{"compound": "titanium copper carbide Ti3CuC", "space_group": "Cmcm", "method": "DFT (r2SCAN)", "Drude plasma energy ħΩ_p [eV]": 2.65, "r.m.s. Fermi speed [×10⁵ m/s]": 2.55, "ρ0 × λ [×10⁻¹⁶ Ω m²]": 18.4, "ħω_p,min [eV]": 2.14, "Drude plasma energy (maximum over directions) [eV]": 3.15, "resistivity scaling figure of merit ρλ for the best axis [×10⁻¹⁶ Ω m²]": 13.9}